DFT results

r²SCAN predicts that Y2MgCu3Ge4 (space group P-4m2) has an absorption of a small sphere in water (400 to 700 nm) of 14 μm²/μm³ and an absorption of a small sphere in water (700 to 1350 nm) of 5.5 μm²/μm³.
r²SCAN gives Ba4TiIrO8 (space group Cmmm) an electrons per atom (filled shells, O 2p) of 5.1 and a band centre from the valence band top (filled shells, O 2p) of -3.25 eV.
r2SCAN+U predicts that monoclinic CsPbPuCl6 (space group No. 5) has a field gradient Vzz (Cs) of -1.48 ×10²¹ V/m², a field gradient's asymmetry (Cs) of 0.41, a quadrupole coupling size (Cs) of 0.123 MHz, a highest NQR line (Cs) of 0.026 MHz, a field gradient Vzz (Pb) of 3.60 ×10²¹ V/m² and a field gradient's asymmetry (Pb) of 0.31.
r²SCAN gives monoclinic Ca8Ag2Au (space group No. 12) a calculated band gap of 0.00 eV.
r2SCAN+rVV10 gives monoclinic NaTlCa2Cl8 (space group No. 10) a mean Bader basin volume (Na) of 9.2 Å³, a mean Bader basin volume (Tl) of 17.8 Å³, a mean Bader basin volume (Ca) of 13.2 Å³ and a mean Bader basin volume (Cl) of 33.0 Å³.
r²SCAN gives hexagonal Ta4GeC2S (space group No. 187) an interband ε2 (0.5 eV) of 44, an interband ε2 (0.75 eV) of 45, an interband ε2 (1 eV) of 33, an interband ε2 (1.25 eV) of 36, an interband ε2 (1.5 eV) of 44 and an interband ε2 (2 eV) of 21.
r2SCAN+rVV10 predicts that triclinic C15H10BrClO2S (space group No. 2) has a quadrupole coupling size (Br) of 554 MHz, a highest NQR line (Br) of 277 MHz, a field gradient Vzz (Cl) of 35.4 ×10²¹ V/m², a field gradient's asymmetry (Cl) of 0.07, a quadrupole coupling size (Cl) of 70.0 MHz and a highest NQR line (Cl) of 35.0 MHz.
r²SCAN gives FeNi2Ir (space group P4/mmm) an electrons per atom (filled shells, Fe 3d) of 6.5, a band centre from the Fermi level (filled shells, Fe 3d) of -3.59 eV, an electrons per atom (filled shells, Ni 3d) of 8.7, a band centre from the Fermi level (filled shells, Ni 3d) of -2.29 eV, an electrons per atom (filled shells, Ir 5d) of 8.2 and a band centre from the Fermi level (filled shells, Ir 5d) of -3.22 eV.